Simulation summary

BaOCl [C2/m]; PBEsol+D3; isotropic shear modulus μ (Hill approximation): 13.93 GPa; E<sub>VRH</sub>: 37.07 GPa; Poisson's ratio (Hill): 0.331
Ga8TeSe7 [P3m1], +0.75% uniaxial strain along [11-20]; HSE06+D3(BJ); computed smallest direct gap: 1.421 eV
AgCuGa<sub>2</sub>O<sub>4</sub> [P-6m2]; PBEsol (remark: without LO-TO splitting); highest Γ-point phonon frequency: 724 cm⁻¹
LaAgZnGa2 [I-4m2]; r²SCAN; E<sub>form</sub>: -0.53 eV atom⁻¹